Simulation summary

Formula	System	Method	Remark	O K-edge absorption intensity at the top of peak 1 of 2 (as a cross section) [Mb]	σ_peak (O K-edge, 2nd of 2 peaks) [Mb]
amorphous InGaZnO4 with a low mass density of 5.53 g cm⁻³	O atom (of a hydroxyl; neighbours In at 2.09 Å (which has 5 O), In at 2.14 Å (6 O), In at 2.52 Å (7 O); H at 0.996 Å; 1.0 Å from the defect) at interstitial H (charge +1; as a hydroxyl; nearest metals Zn at 2.5 Å, In at 2.6 Å, In at 2.6 Å, In at 2.7 Å and Ga at 2.9 Å), 1 eV broadening, energies calibrated against the measured ZnO peak	r²SCAN with a full core hole	not checked against measurements; a learned potential made the glass	0.67	1.42